Computed values

| Compound | Symmetry | System | Method | Calculated energy separation between the highest filled and lowest empty states [eV] |
|---|---|---|---|---|
| ordered Mg0.4Zn0.6O | Cm, #8 | Mn_Zn defect (site 1 of 2), 1 in every 9 substituted | optB88-vdW | 0.478 |
| Ca2RuAgO6 | R3, #146 | Sr_Ca defect (site 1 of 2), 1 in every 14 substituted | LDA | 0.000 |